Compound, Space group, Case, Functional, Remark, Total energy with respect to the P42/mnm structure [meV per atom]
CSe2, P42/mnm, starting from the P41212 structure, r2SCAN meta-GGA, doubtful: it includes the strain energy of another functional's geometry, -7.93
CO2-I, -, -, DFT (PBEsol), doubtful: it includes the strain energy of another functional's geometry, -6.02
2H-TaS2, -, -, optB86b-vdW, doubtful: it includes the strain energy of another functional's geometry, -175.3